DFT results

K6SO5 [P31m] by SevenNet-l3i5 (machine-learned potential) (remark: doubtful: the cell and its end members may not have kept one structure) => formation energy referenced to the P-62m phases of KS and KO -12.10 meV per atom